Q: What does optB88-vdW on rev-vdW-DF2 geometries give for an ordered monolayer of the alkyne C20H38 (Ge-H* + R-C≡CH → Ge-CH=CHR*, R = octadecyl) on H-passivated Ge(111) surface with one H per top-layer Ge (coverage 3.61 molecules nm⁻², 1 per surface cell) (remark: this kind of calculation missed its lab check; such changes were mostly too negative)?
A: The coating-induced vacuum level shift without band bending is -0.87 eV.

Task: estimate the r²SCAN+rVV10 on rev-vdW-DF2 geometries result for an ordered monolayer of the phosphonic acid C6H7O3P (R-PO(OH)2 → RPO3* + H2, R = phenyl) on bare Ir(111) (5.24 molecules per nm², 2 per cell) (remark: this kind of calculation missed its lab check; such changes were mostly too negative).
Answer: work function change upon coating -2.09 eV

Task: estimate the rev-vdW-DF2 result for an ordered monolayer of the aminosilane C12H29NSi (O-H* + R-SiMe2(NMe2) → O-SiMe2R* + HNMe2, R = octyl) on hexagonal 4H-SiC(0001) with one OH per top-layer Si (coverage 2.04 molecules nm⁻², 1 per surface cell) (remark: this kind of calculation missed its lab check; on the hexagonally stacked one of this polytype's two terraces; such changes were mostly too negative; the uncoated slab has two close forms, which differ in work function).
Answer: coating-induced vacuum level shift without band bending 0.05 eV

Q: What does rev-vdW-DF2 give for an ordered monolayer of the alcohol C12H26O (R-OH → RO* + ½ H2, R = dodecyl) on bare RuAl(110) (3.99 molecules per nm², 1 per cell) (remark: this kind of calculation missed its lab check; r2SCAN+rVV10's magnetism here may be an artefact; such changes were mostly too negative)?
A: The work function change upon coating is -1.91 eV.

Q: What does rev-vdW-DF2 give for an ordered monolayer of the phosphonic acid C6H6F9O3P (R-PO(OH)2 → RPO3H* + ½ H2, R = 1H,1H,2H,2H-perfluorohexyl) on clean Au(111) single-crystal surface (coverage 2.75 molecules nm⁻², 1 per surface cell) (remark: this kind of calculation missed its lab check; such changes were mostly too negative; without the herringbone reconstruction)?
A: The work function change upon coating is 0.74 eV.

Task: estimate the optB88-vdW on rev-vdW-DF2 geometries result for an ordered monolayer of the carboxylic acid C13H26O2 (R-COOH → RCOO* + ½ H2, R = dodecyl) on bare Nb(110) (5.21 molecules per nm², 2 per cell) (remark: this kind of calculation missed its lab check; such changes were mostly too negative; noisy by about 0.05 eV; a carboxylate has bent over, and binds through its carbon too).
Answer: work function change upon coating -1.07 eV

Q: What does optB88-vdW on rev-vdW-DF2 geometries give for an ordered monolayer of the sulfonic acid C8H18O3S (R-SO3H → RSO3* + H*, R = octyl, H* on a surface anion) on unpassivated (110) face of rutile-structured SnO2 (coverage 4.66 molecules nm⁻², 2 per surface cell) (remark: this kind of calculation missed its lab check; sensitive to the slab's thickness; such changes were mostly too negative; not every molecule is bonded to the surface)?
A: The coating-induced vacuum level shift without band bending is -0.77 eV.

Q: What does rev-vdW-DF2 give for an ordered monolayer of the phosphonic acid C7H9O3P (R-PO(OH)2 → RPO3H* + ½ H2, R = benzyl) on clean Ta(110) single-crystal surface (coverage 4.35 molecules nm⁻², 2 per surface cell) (remark: this kind of calculation missed its lab check; such changes were mostly too negative)?
A: The work function change upon coating is -2.39 eV.

Q: What does optB88-vdW on rev-vdW-DF2 geometries give for an ordered monolayer of the carboxylic acid C13H26O2 (R-COOH → RCOO* + H*, R = dodecyl, H* on a surface anion) on bare (001) surface of the monoclinic polymorph of ZrO2 (coverage 3.73 molecules nm⁻², 1 per surface cell) (remark: this kind of calculation missed its lab check; such changes were mostly too negative; the surface may rebuild to a lower form; includes a rearrangement of the surface)?
A: The coating-induced vacuum level shift without band bending is -1.49 eV.

Task: estimate the r²SCAN+rVV10 on rev-vdW-DF2 geometries result for an ordered monolayer of the carboxylic acid C5H10O2 (R-COOH → RCOO* + ½ H2, R = butyl) on clean Ru(10-10) single-crystal surface (coverage 3.49 molecules nm⁻², 2 per surface cell) (remark: this kind of calculation missed its lab check; such changes were mostly too negative).
Answer: work function change upon coating -1.26 eV

Task: estimate the rev-vdW-DF2 result for an ordered monolayer of the sulfonic acid C6H6O3S (R-SO3H → RSO3* + ½ H2, R = phenyl) on clean Al(111) single-crystal surface (coverage 3.63 molecules nm⁻², 1 per surface cell) (remark: this kind of calculation missed its lab check; such changes were mostly too negative; a thicker slab binds a little more weakly).
Answer: work function change upon coating -1.50 eV

Task: estimate the r²SCAN+rVV10 on rev-vdW-DF2 geometries result for an ordered monolayer of the carboxylic acid C5H10O2 (R-COOH → RCOO* + H*, R = butyl, H* on a surface anion) on bare (10-10)-oriented AlN surface (coverage 2.59 molecules nm⁻², 2 per surface cell) (remark: this kind of calculation missed its lab check; such changes were mostly too negative).
Answer: coating-induced vacuum level shift without band bending -1.63 eV

Q: What does BEEF-vdW on rev-vdW-DF2 geometries give for an ordered monolayer of the thiol C6HF5S (R-SH → RS* + ½ H2, R = pentafluorophenyl) on bare TiN(100) (2.8 molecules per nm², 1 per cell) (remark: this kind of calculation missed its lab check; such changes were mostly too negative)?
A: The work function change upon coating is 2.01 eV.

Q: What does BEEF-vdW on rev-vdW-DF2 geometries give for an ordered monolayer of the carboxylic acid C7H6O2 (R-COOH → RCOO* + ½ H2, R = phenyl) on clean Cu(110) single-crystal surface (coverage 4.46 molecules nm⁻², 2 per surface cell) (remark: this kind of calculation missed its lab check; such changes were mostly too negative; a thicker slab binds a little more weakly)?
A: The work function change upon coating is -0.35 eV.

Q: What does r²SCAN+rVV10 on rev-vdW-DF2 geometries give for an ordered monolayer of the thiol C12H23F3S (R-SH → RS* + H*, R = 12,12,12-trifluorododecyl, H* on a surface anion) on clean wz-ZnO(10-10) surface (coverage 2.39 molecules nm⁻², 2 per surface cell) (remark: this kind of calculation missed its lab check; such changes were mostly too negative)?
A: The coating-induced vacuum level shift without band bending is -0.69 eV.

Q: What does rev-vdW-DF2 give for an ordered monolayer of the amine C10H6F17N (R-NH2 → RNH2*, R = 1H,1H,2H,2H-perfluorodecyl) on bare tetragonal SrTiO3(001), SrO-ended (coverage 3.3 molecules nm⁻², 1 per surface cell) (remark: this kind of calculation missed its lab check; such changes were mostly too negative)?
A: The coating-induced vacuum level shift without band bending is -0.35 eV.

Task: estimate the rev-vdW-DF2 result for an ordered monolayer of the amine C18H39N (R-NH2 → RNH2*, R = octadecyl) on clean Ti(0001) single-crystal surface (coverage 5.39 molecules nm⁻², 2 per surface cell) (remark: this kind of calculation missed its lab check; r2SCAN+rVV10's magnetism here may be an artefact; such changes were mostly too negative; without spin, though the layer may be magnetic; its size may be too small, as electrons may leak into the layer).
Answer: work function change upon coating -2.87 eV

Q: What does rev-vdW-DF2 give for an ordered monolayer of the phosphonic acid C12H11O3P (R-PO(OH)2 → RPO3H* + ½ H2, R = biphenyl-4-yl) on clean Co(0001) single-crystal surface (coverage 3.17 molecules nm⁻², 1 per surface cell) (remark: this kind of calculation missed its lab check; such changes were mostly too negative)?
A: The work function change upon coating is -1.58 eV.

Q: What does r²SCAN+rVV10 on rev-vdW-DF2 geometries give for an ordered monolayer of the silanetriol C11H27NO3Si (O-H* + R-Si(OH)3 → O-Si(OH)2R* + H2O, R = 11-aminoundecyl) on α-quartz SiO2(0001) with 9.7 geminal silanols per nm² (3.25 molecules per nm², 2 per cell) (remark: this kind of calculation missed its lab check; such changes were mostly too negative; the silanes aren't cross-linked)?
A: The coating-induced vacuum level shift without band bending is 0.37 eV.

Q: What does rev-vdW-DF2 give for an ordered monolayer of the alkyne C20H38 (R-C≡CH → RCC* + ½ H2, R = octadecyl) on clean Ag(111) single-crystal surface (coverage 3.97 molecules nm⁻², 2 per surface cell) (remark: this kind of calculation missed its lab check; such changes were mostly too negative)?
A: The work function change upon coating is -1.36 eV.

Q: What does BEEF-vdW on rev-vdW-DF2 geometries give for an ordered monolayer of the carboxylic acid C13H26O2 (R-COOH → RCOO* + ½ H2, R = dodecyl) on bare CoSi2(111), ending in a Si-Co-Si trilayer (4.1 molecules per nm², 2 per cell) (remark: this kind of calculation missed its lab check; such changes were mostly too negative)?
A: The work function change upon coating is -2.55 eV.

Task: estimate the rev-vdW-DF2 result for an ordered monolayer of the amine C10H6F17N (R-NH2 → RNH2*, R = 1H,1H,2H,2H-perfluorodecyl) on bare (110)-oriented NiAl surface (coverage 3.46 molecules nm⁻², 2 per surface cell) (remark: this kind of calculation missed its lab check; such changes were mostly too negative).
Answer: work function change upon coating -1.45 eV

Q: What does rev-vdW-DF2 give for an ordered monolayer of the thiol C8H18S (R-SH → RS* + H*, R = octyl, H* on a surface anion) on bare β-Ga2O3(010) (coverage 4.37 molecules nm⁻², 3 per surface cell) (remark: this kind of calculation missed its lab check; such changes were mostly too negative)?
A: The coating-induced vacuum level shift without band bending is -1.44 eV.

Task: estimate the optB88-vdW on rev-vdW-DF2 geometries result for an ordered monolayer of the carboxylic acid C12H22O2 (R-COOH → RCOO* + H*, R = undec-10-enyl, H* on a surface anion) on bare (10-10)-oriented GaN surface (coverage 2.43 molecules nm⁻², 2 per surface cell) (remark: this kind of calculation missed its lab check; such changes were mostly too negative).
Answer: coating-induced vacuum level shift without band bending -1.13 eV